Calculated properties

[PBEsol+D3(BJ)] HgMg₃S₄ [P-43m, cubic], at 4 GPa: calculated bandgap = 2.10 eV